Simulation summary

## bare NiSi(010), in the setting Pnma, whose b is the shortest axis, surface Ni atom (bonded to 4 Si, and to Cl of the adsorbate; 0.2 Å above the adsorbate-free surface's top heavy atom) beside intact adsorbed SiMe2Cl2, coverage 0.89 per nm²
PBEsol ΔSCF on r2SCAN+rVV10 geometries results
remark: its lab check passed, but had no case like this; the thin slab distorts; the surface is metastable, as it has a lower form; at best metastable, as a reacted form is lower
Ni 2p3/2 CLS relative to the substrate component: -0.83 eV